Simulation summary

Within PBEsol, the (100) surface of Si2CN4 (Aea2) (13.8 Å film) is found to have a specific surface energy of 1.3 J m⁻². Within AM05, Ta substituting for W in WReO6 (P4/mmm) (1 in 4) is found to have a N(E) within ~0.4 eV of EF of 0.143 states/eV per atom. A two-dimensional crystal of monoclinic WMoSe₄ (No. 9) (2 layers thick) was studied in PBE+D3(BJ) (remark: doubtful), where its E_vac − E_CBM equals 3.8 eV. tetragonal BaCaZr₂O₆ (No. 121) was studied in LDA, where its average volume per atom equals 13 A^3/atom. Within PBE, monoclinic Au₃Al₂GaTe₆ (No. 8) (remark: doubtful: it includes the strain energy of another functional's geometry) is found to have a mixing energy relative to AuGaTe₂ and AuAlTe₂ in the R3m structure of -3.573 meV/atom. Within PBE, rhombohedral Li₂TaNbO₆ (No. 148) is found to have an average volume per atom of 11 A^3/atom. The (10-10) face of trigonal SrCa₂F₆ (No. 164) (6.8 Å slab) was studied in PW91, where its E_vac − E_VBM equals 7.3 eV. Within PBEsol, neutral V_Fe in cubic Fe₄Co₃Pd (No. 229) (32-atom simulation cell, with respect to the elemental phases) is found to have an energy of formation of 0.9 eV.